Simulation summary

| crystal | space group | method | result |
|---|---|---|---|
| Pu2Br3F | C2/m, #12 | r2SCAN+U | magnetization 0.81 T |
| VPN3 | Amm2, #38 | r2SCAN meta-GGA | magnetization 0.17 T; Fermi-level spin polarization 13 % |
| RbUTe2Cl | P2_1/m, #11 | r2SCAN+rVV10 | magnetization 0.12 T |
| Li2ScUS4 | P2/m, #10 | r2SCAN meta-GGA | magnetization 0.22 T; Fermi-level spin polarization 82 % |